Calculated properties

| crystal | space group | case | method | remark | A_iso(²⁹Si) [MHz] | axial component b of the ²⁹Si hyperfine tensor (A∥ = a + 2b) [MHz] |
|---|---|---|---|---|---|---|
| 3C-SiC | #216 | boron dopant on a carbon site complexed with a boron dopant on a carbon site (BC–BC), 3C polytype, charge -1, spin 1/2, about C2v symmetry, nucleus: Si with 4 C at 1.88 to 1.89 Å, 4.79 Å from the atom with the most spin, mean of 2 alike | PBEsol on HSE06 geometries | the isotropic part lacks core polarization | -4.49 | -1.60 |
| Si | - | substitutional zinc atom complexed with interstitial chromium (Zn(Si)–Cr(i)), charge +1, spin 3/2, about C3v symmetry, nucleus: Si with 4 Si at 2.34 to 2.40 Å and 1 Cr at 2.57 Å, 2.57 Å from the atom with the most spin, mean of 3 alike | r²SCAN on HSE06 geometries | may be spin-contaminated; the isotropic part lacks core polarization | 6.70 | 1.39 |